Computed values

LAK with a full core hole on r²SCAN geometries run on low-density a-InGaZnO4 model with ρ = 5.53 g·cm⁻³, O atom (of those within 4 Å) whose 1s level changes most at an O vacancy (charge +2) (remark: such values missed their lab check; a learned potential made the glass; some sites include a lasting rearrangement of the glass) finished: shift of the centroid of the O K-edge absorption (relative to the same atom without the defect, mean over 16 sites) = -0.10 eV, shift of the centroid of the O K-edge absorption (relative to the same atom without the defect, lowest of 16 sites) = -0.39 eV, shift of the centroid of the O K-edge absorption (relative to the same atom without the defect, highest of 16 sites) = 0.51 eV, scatter (1σ) of the shift of the centroid of the O K-edge absorption (over 16 sites) = 0.22 eV
r²SCAN with a full core hole run on amorphous Ga2O3, O atom (of those within 4 Å) whose 1s level changes most at an O vacancy (charge 0) (remark: such values missed their lab check; a learned potential made the glass; some sites include a lasting rearrangement of the glass) finished: shift of the centroid of the O K-edge absorption (relative to the same atom without the defect, mean over 17 sites) = -0.10 eV, shift of the centroid of the O K-edge absorption (relative to the same atom without the defect, lowest of 17 sites) = -0.51 eV, shift of the centroid of the O K-edge absorption (relative to the same atom without the defect, highest of 17 sites) = 0.31 eV, scatter (1σ) of the shift of the centroid of the O K-edge absorption (over 17 sites) = 0.21 eV, shift of the centroid of the O K-edge absorption (relative to the same atom without the defect, mean over the 12 sites where it's bonded to 3 Ga) = -0.07 eV, shift of the centroid of the O K-edge absorption (relative to the same atom without the defect, mean over the 3 sites where it's bonded to 4 Ga) = -0.09 eV
LAK with a full core hole on r²SCAN geometries run on amorphous indium-gallium oxide (3:1 In:Ga), hydroxyl's O at interstitial H (charge +1) (remark: such values missed their lab check; a learned potential made the glass; some sites aren't minima in HSE06; some sites include a lasting rearrangement of the glass) finished: shift of the centroid of the O K-edge absorption (relative to the same atom without the defect, mean over 16 sites) = 1.00 eV, shift of the centroid of the O K-edge absorption (relative to the same atom without the defect, lowest of 16 sites) = 0.69 eV, shift of the centroid of the O K-edge absorption (relative to the same atom without the defect, highest of 16 sites) = 1.51 eV, scatter (1σ) of the shift of the centroid of the O K-edge absorption (over 16 sites) = 0.23 eV, shift of the centroid of the O K-edge absorption (relative to the same atom without the defect, mean over the 4 sites where it's bonded to 2 In and 1 Ga) = 0.96 eV, shift of the centroid of the O K-edge absorption (relative to the same atom without the defect, mean over the 9 sites where it's bonded to 3 In) = 1.03 eV
r²SCAN with a full core hole run on a-In–Ga–Zn–O with cation ratio In:Ga:Zn = 4:2:3, O atom (of those within 4 Å) whose 1s level changes most at an O vacancy (charge 0) (remark: such values missed their lab check; a learned potential made the glass; some sites may ionize in a larger cell; some sites include a lasting rearrangement of the glass) finished: shift of the centroid of the O K-edge absorption (relative to the same atom without the defect, mean over 15 sites) = -0.01 eV, shift of the centroid of the O K-edge absorption (relative to the same atom without the defect, lowest of 15 sites) = -0.21 eV, shift of the centroid of the O K-edge absorption (relative to the same atom without the defect, highest of 15 sites) = 0.42 eV, scatter (1σ) of the shift of the centroid of the O K-edge absorption (over 15 sites) = 0.19 eV
r²SCAN with half a core hole run on a-In–Ga–Zn–O with cation ratio In:Ga:Zn = 10:1:1, O atom (of those within 4 Å) whose 1s level changes most at an O vacancy (charge +2) (remark: such values missed their lab check; a learned potential made the glass; some sites aren't minima in HSE06; some sites include a lasting rearrangement of the glass) finished: shift of the centroid of the O K-edge absorption (relative to the same atom without the defect, mean over 16 sites) = -0.24 eV, shift of the centroid of the O K-edge absorption (relative to the same atom without the defect, lowest of 16 sites) = -0.99 eV, shift of the centroid of the O K-edge absorption (relative to the same atom without the defect, highest of 16 sites) = 0.26 eV, scatter (1σ) of the shift of the centroid of the O K-edge absorption (over 16 sites) = 0.34 eV, shift of the centroid of the O K-edge absorption (relative to the same atom without the defect, mean over the 3 sites where it's bonded to 3 In and 1 Zn) = -0.61 eV, shift of the centroid of the O K-edge absorption (relative to the same atom without the defect, mean over the 6 sites where it's bonded to 4 In) = -0.10 eV
r²SCAN with a full core hole run on amorphous In-Ga-Zn oxide (In:Ga:Zn = 1:2:1), hydroxyl's O at interstitial H (charge +1) (remark: such values missed their lab check; a learned potential made the glass; some sites include a lasting rearrangement of the glass) finished: shift of the centroid of the O K-edge absorption (relative to the same atom without the defect, mean over 15 sites) = 0.84 eV, shift of the centroid of the O K-edge absorption (relative to the same atom without the defect, lowest of 15 sites) = 0.42 eV, shift of the centroid of the O K-edge absorption (relative to the same atom without the defect, highest of 15 sites) = 1.59 eV, scatter (1σ) of the shift of the centroid of the O K-edge absorption (over 15 sites) = 0.28 eV
r²SCAN with half a core hole run on a-In–Ga–Zn–O with cation ratio In:Ga:Zn = 1:3:6, O atom (of those within 4 Å) whose 1s level changes most at an O vacancy (charge 0) (remark: such values missed their lab check; a learned potential made the glass; some sites may ionize in a larger cell; some sites include a lasting rearrangement of the glass) finished: shift of the centroid of the O K-edge absorption (relative to the same atom without the defect, mean over 17 sites) = -0.11 eV, shift of the centroid of the O K-edge absorption (relative to the same atom without the defect, lowest of 17 sites) = -0.34 eV, shift of the centroid of the O K-edge absorption (relative to the same atom without the defect, highest of 17 sites) = 0.15 eV, scatter (1σ) of the shift of the centroid of the O K-edge absorption (over 17 sites) = 0.15 eV, shift of the centroid of the O K-edge absorption (relative to the same atom without the defect, mean over the 3 sites where it's bonded to 2 Ga and 1 Zn) = -0.05 eV, shift of the centroid of the O K-edge absorption (relative to the same atom without the defect, mean over the 6 sites where it's bonded to 1 Ga and 3 Zn) = -0.16 eV
r²SCAN with half a core hole run on amorphous In-Ga-Zn oxide (In:Ga:Zn = 3:1:2), O atom (of those within 4 Å) whose 1s level changes most at an O vacancy (charge +2) (remark: such values missed their lab check; a learned potential made the glass; some sites include a lasting rearrangement of the glass) finished: shift of the centroid of the O K-edge absorption (relative to the same atom without the defect, mean over 16 sites) = -0.06 eV, shift of the centroid of the O K-edge absorption (relative to the same atom without the defect, lowest of 16 sites) = -0.39 eV, shift of the centroid of the O K-edge absorption (relative to the same atom without the defect, highest of 16 sites) = 0.43 eV, scatter (1σ) of the shift of the centroid of the O K-edge absorption (over 16 sites) = 0.21 eV
LAK with a full core hole on r²SCAN geometries run on a-In–Ga–Zn–O with cation ratio In:Ga:Zn = 5:1:3, O atom (of those within 4 Å) whose 1s level changes most at an O vacancy (charge +2) (remark: such values missed their lab check; a learned potential made the glass; some sites aren't minima in HSE06; some sites include a lasting rearrangement of the glass) finished: shift of the centroid of the O K-edge absorption (relative to the same atom without the defect, mean over 16 sites) = 0.02 eV, shift of the centroid of the O K-edge absorption (relative to the same atom without the defect, lowest of 16 sites) = -0.38 eV, shift of the centroid of the O K-edge absorption (relative to the same atom without the defect, highest of 16 sites) = 0.59 eV, scatter (1σ) of the shift of the centroid of the O K-edge absorption (over 16 sites) = 0.27 eV, shift of the centroid of the O K-edge absorption (relative to the same atom without the defect, mean over the 3 sites where it's bonded to 2 In and 2 Zn) = 0.15 eV, shift of the centroid of the O K-edge absorption (relative to the same atom without the defect, mean over the 4 sites where it's bonded to 3 In and 1 Zn) = -0.16 eV